Computed values

A Ga atom (bonded to 4 O; 2.56 Å from the defect) at an O vacancy holding two H (charge 0; as two H on metals; the missing O was bonded to 2 In, 1 Ga and 1 Zn; nearest metals In at 2.1 Å, Zn at 2.2 Å, Ga at 2.3 Å, In at 2.6 Å and Zn at 3.0 Å) in amorphous InGaZnO4 was studied in r2SCAN meta-GGA (remark: such values missed their lab check; a learned potential made the glass), where its quadrupole coupling C_Q of ⁷¹Ga equals 18.7 MHz and its field-gradient asymmetry η equals 0.34.